Formula & Space group & Case & Theory & Remark & Result \\
\hline
a-In–Ga–Zn–O with cation ratio In:Ga:Zn = 3:2:1 & - & O atom (neighbours Ga at 1.88 Å (which has 3 O), Zn at 1.93 Å (4 O), Zn at 1.95 Å (4 O), In at 2.29 Å (6 O); 2.81 Å from the defect) at an O vacancy holding two H (charge 0; as two H on metals; the missing O was bonded to 1 In and 2 Ga; nearest metals Ga at 2.1 Å, In at 2.1 Å, Ga at 2.4 Å, Ga at 3.2 Å and In at 3.7 Å) & r2SCAN ΔSCF & not checked against measurements; a learned potential made the glass & core-level O 1s binding-energy shift (relative to its element's mean in the defect-free film) 0.12 eV \\
4H-SiC & P63mc & B on Si's site next to Cl on C's site, 4H polytype, charge 0, on the C site with 4 Si at 1.88 to 1.90 Å and the Si site with 4 C at 1.88 to 1.89 Å & r2SCAN & such values missed their lab check; the frozen core may make Si's shifts 10 to 20% too large & initial-state Si 2p binding-energy shift from the perfect crystal (one atom 3.7 Å from the defect's centre, the higher in value of 2 sorts there) -0.02 eV \\
OH-terminated amorphous SiO$_2$ (4.1 OH nm⁻²) & - & etch step (*O)Si(OH)3 + H2O(g) + H2O(g) → *OH + H2O(g) + Si(OH)4(g) (H2O breaking the last Si-O back bond, with a second H2O as the proton's relay; once the site has reacted with 2 H2O), reacting Si initially has O nearest neighbors at 1.62, 1.63, 1.63 and 1.63 Å and loses its bond to the one at 1.63 Å, 1.45 nm² cell & transition-state theory on RPBE//r2SCAN+rVV10 & r2SCAN+rVV10 missed its lab check on barriers; one patch of a glass that a learned potential made; one site of one small amorphous model; the saddle may be that of another motion; the surface is metastable, as it has a lower form & log10 of the rate constant of crossing the barrier in s⁻¹ (from the adsorbed state, 25 °C) -25.5; log10 of the rate constant of crossing the barrier in s⁻¹ (from the adsorbed state, 250 °C) -9.7; log10 of the rate constant of crossing the barrier in s⁻¹ (from the adsorbed state, 600 °C) -1.3 \\
reaction Rh(C2H4)2(acac)* → Rh(CH3C(O)CHC(CH2)O)(C2H4)2* + H* on Rh(211) precovered with 7.9 O per nm² & - & 1.78 nm² cell, acac: acetylacetonate & harmonic transition-state theory on rev-vdW-DF2 & this method missed its lab check on clean surfaces' barriers; the surface itself rearranges; any barrier to entering the layer is left out; may be too fast, as any rise to the separated fragments isn't counted & log10 of the reaction probability per collision from the gas (300 °C, if the layer doesn't block it) -5.2 \\
hexagonal (wurtzite) ZnO(0001), hydroxylated with 5.6 bridging OH per nm² & - & reaction O-H* + InCl3 → O-InCl2* + HCl (first ligand exchange), 1.08 nm² supercell & r2SCAN+rVV10 & not checked against measurements; includes a rearrangement of the surface; the polar slab has an unscreened field & adsorption energy before reaction (negative if bound) -2.97 eV \\
cubic BN (F-43m) with Be/(Be+B) = 1.56% (1.3×10²¹ cm⁻³) & - & neutral dopants in a periodic supercell, undoped r2SCAN lattice parameters, without SOC & LAK on r2SCAN geometries & not checked against measurements & dopant scattering potential for holes (rms matrix element times cell volume, between states 0.75 Å⁻¹ apart and 0.30 eV from the band edge) 13 eV Å³ \\
the transition state in the aqueous oxidation of the Ge-H bond of GeH2(GeH3)-H (a cluster model of germanium) by H2O2 with NH3 & - & 3 further explicit waters, etchant at 1 mol/L, its parts already together, one-step oxidation; at this point: Ge-O forms, H-O forms, Ge-H breaks, O-O breaks and H transfer & ωB97M-V/SMD//B3LYP-D4 & probably too high, as this functional overestimates saddles with a long O-O bond & Ge-H Wiberg bond order (bond to the leaving group) 0.61; intrinsic atomic orbital charge on the central Ge 0.31 e; intrinsic atomic orbital charge on the leaving H 0.06 e; Ge-O Wiberg bond order (forming bond) 0.16 \\
the reaction CH4* → CH3* + H* on Co/Si-terminated CoSi(100) precovered with 6.8 CH3 per nm² & - & 1.17 nm² cell & harmonic transition-state theory on r2SCAN+rVV10//rev-vdW-DF2 & the same calculation in rev-vdW-DF2 missed its lab check on clean surfaces' barriers; the layer rearranges into a higher form than its reference, and a lower one may exist; the slab's lower magnetic state isn't used & log10 of the backward rate constant in s⁻¹ (300 °C, per site at unit coverages) 11.4 \\